{"formula": "B at the [1-210](20-21) STGB in hcp Ru (tilt axis [1-210], boundary plane (20-21))", "case": "Γ = 1/0.72 atoms/nm²", "xc": "DFT-PBEsol", "remark": "only its sign in r2SCAN was checked against measurements", "Rice-Wang change in work of separation per solute atom, solute at its most stable site on either fracture surface (negative if embrittling) [eV]": -0.52}
{"formula": "clean Si(001)-2×1 with +1.5% in-plane biaxial strain", "case": "reaction SiH4(g) → SiH3* + H* (dissociative adsorption) at the two atoms of one dimer (bare Si and bare Si), 2.44 nm² surface cell", "xc": "RPBE//r²SCAN+rVV10", "remark": "r2SCAN+rVV10 missed its lab check on barriers", "activation energy from the adsorbed state [eV]": 0.23, "ΔE‡ measured from the infinitely separated reactants [eV]": 0.23, "reverse activation energy [eV]": 1.93}
{"formula": "tetragonal Cu2As", "sg": "No. 129", "case": "single-crystalline, (111) top surface, in-plane current with I ⟂ [1-10], specularity parameter p = 0 at all surfaces", "xc": "r²SCAN + a Boltzmann size-effect model", "remark": "not checked against measurements; its bulk resistivity comes from a calculation that missed its lab check", "resistivity of a 5 nm wide square wire at 295 K [micro-ohm cm]": 43.6, "resistivity of a 10 nm wide square wire at 295 K [micro-ohm cm]": 29.6, "resistivity of a 20 nm wide square wire at 295 K [micro-ohm cm]": 22.7}
{"formula": "gas-phase dissociative ionization e⁻ + SeMe(CF3) → SeMe + CF3⁺ + 2 e⁻", "xc": "CCSD(T)//ωB97X-D3(BJ)", "remark": "not checked against measurements", "thermochemical threshold at 0 K [eV]": 11.81}